{"compound": "cyclo[CH(O)CHCHCHCHCH](ads) + O(ads) → cyclo[CCHCH(O)CHCHCH](ads) + OH(ads) on Mo(321)", "method": "harmonic transition-state theory on optB88-vdW//rev-vdW-DF2", "remark": "the same calculation in rev-vdW-DF2 missed its lab check on barriers", "log₁₀(k1/s⁻¹), forward step, per site with θ = 1 for each adsorbed reactant, T = 200 °C": -2.2, "log₁₀(k1/s⁻¹), forward step, per site with θ = 1 for each adsorbed reactant, T = 300 °C": 0.5, "log₁₀(k1/s⁻¹), forward step, per site with θ = 1 for each adsorbed reactant, T = 400 °C": 2.4, "base-10 logarithm of the per-site reverse rate constant in s⁻¹ at 300 °C and unit coverages": 6.7}
{"compound": "breakdown of CH2C(C)C(C)CHCHC already adsorbed on ruthenium (0001) into CH2C(C)CCHCHC* and adsorbed C", "method": "harmonic transition-state theory on RPBE//rev-vdW-DF2", "log10(kf/s⁻¹) at 200 °C": -1.7, "log10(kf/s⁻¹) at 300 °C": 0.9, "log10(kf/s⁻¹) at 400 °C": 2.7, "base-10 logarithm of the per-site reverse rate constant in s⁻¹ at 300 °C and unit coverages": 4.3}